When Zr on Hf's site next to a vacancy of O in monoclinic HfO2 (space group P21/c) (charge -1, spin 1/2, on the O site with 4 Hf at a mean 2.20 Å, about C1 symmetry, nucleus: Hf with 7 O at 2.05 to 2.26 Å, 3.41 Å from the atom with the most spin) is calculated with DD-PBE0 on HSE06 geometries (remark: hardly checked against measurements for such a metal; the orbital term is left out, and may be large; the isotropic part lacks core polarization), the A_iso(¹⁷⁷Hf) is 7.92 MHz and the ¹⁷⁷Hf anisotropic hyperfine parameter b (A∥ = a + 2b) is -0.19 MHz.
We ran PBEsol on HSE06 geometries on a copper-on-hafnium substitution (Cu_Hf) in HfSiO4 (space group #141) (charge -2, spin 1/2, about C2v symmetry, nucleus: Hf with 8 O at 2.01 to 2.30 Å, 3.57 Å from the atom with the most spin, mean of 2 alike) (remark: hardly checked against measurements for such a metal; the isotropic part lacks core polarization) and found that its A_iso(¹⁷⁷Hf) is -1.68 MHz and its ¹⁷⁷Hf anisotropic hyperfine parameter b (A∥ = a + 2b) is 0.12 MHz.
We ran DD-PBE0 on HSE06 geometries on Ga on Hf's site next to a vacancy of O in HfZrO4 (space group Pc) (polar orthorhombic phase, Hf and Zr in alternate (001) planes, charge -2, spin 1/2, on the O site with 2 Hf and 1 Zr at a mean 2.11 Å, about C1 symmetry, nucleus: Hf with 6 O at 2.03 to 2.33 Å, 3.3 Å from the atom with the most spin) (remark: hardly checked against measurements for such a metal; the isotropic part lacks core polarization) and found that its A_iso(¹⁷⁷Hf) is 1.39 MHz and its ¹⁷⁷Hf anisotropic hyperfine parameter b (A∥ = a + 2b) is 3.07 MHz.